{"formula": "amorphous SiO2 with a methylated surface, used as a model of SiOCH, having 2.8 Si-CH3 and 1.4 OH per square nanometer", "case": "reaction OH* + CF3COOH → O2CCF3* + H2O, at a gas pressure of 10 Pa, in a 1.45 nm² simulation cell", "xc": "transition-state theory on r²SCAN+rVV10", "remark": "this method missed its lab check on sticking probabilities; one patch of a glass that a learned potential made; the slab may have a lower form", "Arrhenius E_a of the reaction from the adsorbed state at 250 °C [eV]": 1.02, "log10 of the forward prefactor in s⁻¹ at 250 °C, with the adsorbed state as the initial state": 12.2, "lg(k/s⁻¹) for the reaction starting from the adsorbed state, 250 °C": 2.4, "log10 k_r (reverse reaction, k_r in s⁻¹) at 250 °C": 5.1, "log10 of the reaction probability per surface collision at 250 °C": -8.1}